single Sn atom adsorbed on Rh(110) / GGA-PBEsol / nearest-neighbor Rh distance at the lowest-energy site 2.68 angstrom / vertical adatom height in the most favourable adsorption site, referenced to the clean surface's outermost atom 1.44 angstrom / q_Bader at the most stable adsorption site 0.47 e / absolute Hirshfeld spin moment of the adatom at its most stable site 0.00 μB